Computed values

In experiments on unstrained SiC (cubic, F-43m), the electron mass is 0.345 m_e (average mass at X valley).
Task: estimate the PW91 result for 3C-SiC (+1.5% uniaxial strain along [110], other dimensions held) (remark: doubtful: the result may have an error that comes from the set-up or the analysis).
Answer: m$_e$* 0.29 m_e

Task: estimate the DFT (PBEsol) result for trigonal ordered Sn$_{0.25}$Si$_{0.75}$O$_2$ in #143 (+3% biaxial strain in the (0001) plane).
Answer: m$_e$* 0.77 m_e

Task: estimate the DFT (PBE) result for rock-salt NaBr in #225 (at 1.5 GPa).
Answer: m$_e$* 0.31 m_e

Q: What does GLLB-SC give for SnPbHf2O6 in Amm2 (+1% biaxial strain in the (010) plane)?
A: The m$_e$* is 0.40 m_e.

Q: What does LDA (VWN) give for monoclinic zinc tin oxide ZnSnO$_2$ in #11?
A: The m$_e$* is 0.44 m_e.

Task: estimate the mBJ result for tetragonal lithium platinum fluoride Li$_2$PtF$_6$ in #136 (+2% biaxial strain in the (001) plane) (remark: doubtful).
Answer: m$_e$* 3.14 m_e

Task: estimate the DFT (PBE) result for SiGe5N8 in Pm (+0.8% uniaxial strain along [010]).
Answer: m$_e$* 0.27 m_e

Task: estimate the PBE+D3(BJ) result for orthorhombic ordered MoSe$_{1.5}$Te$_{0.5}$ in #31 (remark: doubtful).
Answer: m$_e$* 0.50 m_e

Task: estimate the GLLB-SC result for cubic K$_2$SeBr$_6$ in #225 (+2% uniaxial strain along [111]) (remark: doubtful).
Answer: m$_e$* 0.42 m_e

Task: estimate the DFT (PBE) result for edgarbaileyite (Hg$_6$Si$_2$O$_7$) (+0.5% uniaxial strain along [010]).
Answer: m$_e$* 0.46 m_e

Task: estimate the DFT (PBE) result for orthorhombic ZrHf$_2$SiO$_8$ in #25 (on the lattice of Hf2ZrTiO8).
Answer: m$_e$* 0.37 m_e

Task: estimate the mBJ result for Tl2CO3 in C2/m (+1.5% biaxial strain in the (010) plane) (remark: doubtful).
Answer: m$_e$* 0.76 m_e